Simulation summary

With DD-PBE0 on HSE06 geometries, we obtain for a substitutional Ti impurity at the Hf site complexed with a substitutional Si impurity at the Hf site (Ti_Hf–Si_Hf) in monoclinic hafnia (charge -1, spin 1/2, about C1 symmetry, nucleus: Ti with 7 O at 2.01 to 2.33 Å and 1 Si at 2.83 Å, part of the defect and with the most spin) a net unpaired spin inside the atomic Voronoi polyhedron of 0.900 electrons.